Calculated properties

Within DFT (r2SCAN), monoclinic Sr₆Au₃Zn in P2₁/m, No. 11 is found to have a states at the Fermi level of 0.66 per eV per atom.
D019 Mn₃Sn was studied in DFT (r2SCAN), where its reflectance (450 nm) equals 46 %, its reflectance (550 nm) equals 50 %, its reflectance (633 nm) equals 54 % and its reflectance (650 nm) equals 55 %.
Within r2SCAN+rVV10, Ca2Sn3Bi3 in P-62m is found to have an electrons per atom (filled shells, Sn 5s) of 1.7, a band centre from the Fermi level (filled shells, Sn 5s) of -6.82 eV, an electrons per atom (filled shells, Sn 5p) of 2.4, an electrons per atom (filled shells, Bi 6s) of 1.8, a band centre from the Fermi level (filled shells, Bi 6s) of -10.78 eV and an electrons per atom (filled shells, Bi 6p) of 3.8.
Within r2SCAN+rVV10, KTa2Te4 in C2/m is found to have a mean Bader charge (K) of 0.78 e, a mean Bader charge (Ta) of 1.12 e and a mean Bader charge (Te) of -0.76 e.
hexagonal Zn₂InGaO₅ in P6₃/mmc, No. 194 was studied in DFT (r2SCAN), where its electrons per atom (filled shells, Ga 4s) equals 0.5, its band centre from the valence band top (filled shells, Ga 4s) equals -6.26 eV, its electrons per atom (filled shells, Ga 4p) equals 0.7, its band centre from the valence band top (filled shells, Ga 4p) equals -4.24 eV, its electrons per atom (filled shells, O 2p) equals 5.1 and its band centre from the valence band top (filled shells, O 2p) equals -2.62 eV.
monoclinic Cd(H₂PO₂)₂ in C2/c, No. 15 was studied in hybrid DFT (HSE06), where its computed band gap equals 6.4 eV.
LaTaIr in P4/nmm was studied in DFT (r2SCAN), where its states at Fermi level with spin-orbit coupling equals 0.72 per eV per atom and its cohesive energy with spin-orbit coupling equals 6.52 eV/atom.
orthorhombic K₃InP₂ in Ibam, No. 72 was studied in r2SCAN+rVV10, where its bulk modulus equals 21 GPa.